DFT results

formula & system & functional & remark & result \\
\hline
monoclinic ZrO2(-111) hydroxylated to 4.5 bridged OH groups/nm² & C atom (bonded to H, N and C) of intact adsorbed pyrrole, at a coverage of 0.75/nm² & r²SCAN+rVV10 & - & bond length C-H 1.08 Å; bond length C-N 1.36 Å; bond length C-C 1.38 Å; height above the adsorbate-free surface's top heavy atom 2.1 Å \\
(111) facet of In2O3 in the bixbyite structure, hydroxylated to 3.4 bridging OH per nm² & C atom (in C5H5Mg; bonded to H, 2 C and Mg; one of 5 alike) of the adsorbed product of the step O-H* + MgCp2 → O-Mg(C5H5)* + CpH, at a coverage of 0.56/nm² & r²SCAN+rVV10 & the product may have lower forms & bond length C-H 1.08 Å; bond length C-C 1.42 Å; bond length C-Mg 2.34 Å; height above the adsorbate-free surface's top heavy atom 3.6 Å \\